Calculated properties

Compound, Case, Functional, Remark, Thermochemical threshold Eth(0 K) [eV]
gas-phase dissociative ionization e⁻ + Nb(vinyl)Cl4 → Nb(vinyl)Cl3⁺ (rearranged) + Cl + 2 e⁻, -, CCSD(T)//ωB97X-D3(BJ), not checked against measurements; some of this molecule's thresholds have a large triples correction, 10.42
formation of the loosely bound complex ScCl2(AsH3)⁻ and a free Cl atom by DEA to ScCl3(AsH3) in the gas phase, -, B2GP-PLYP-D3(BJ)//ωB97X-D3(BJ), not checked against measurements, 4.50
gas-phase dissociative electron attachment e⁻ + MoCl3(NCMe)2 → MoCl3(NCMe)⁻ (rearranged) + MeCN, NCMe: acetonitrile, r2SCAN-D4//ωB97X-D3(BJ), not checked against measurements, -1.47
the gas-phase dissociative ionization e⁻ + Y(SMe)3 → Y(SMe)2 + SMe⁺ (rearranged) + 2 e⁻, -, PBE0-D3(BJ)//ωB97X-D3(BJ), not checked against measurements, 11.81
the gas-phase dissociative electron attachment e⁻ + AlMe2(hmds) → AlMe2⁻ + hmds, hmds: bis(trimethylsilyl)amido, ωB97M-V//ωB97X-D3(BJ), not checked against measurements, 4.05
gas-phase ion-pair formation e⁻ + BCl2(hmds) → BCl2⁻ + hmds⁺ (rearranged) + e⁻, hmds: bis(trimethylsilyl)amido, B2GP-PLYP-D3(BJ)//ωB97X-D3(BJ), not checked against measurements, 9.97
gas-phase dissociative ionization e⁻ + MgCp(NHtBu) → Mg(NHtBu) + Cp⁺ + 2 e⁻, -, B2GP-PLYP-D3(BJ)//ωB97X-D3(BJ), not checked against measurements, 11.79
gas-phase dissociative electron attachment e⁻ + BCl3(PMe3) → BCl2(PMe3)⁻ + Cl, -, CCSD(T)//ωB97X-D3(BJ), not checked against measurements, 4.35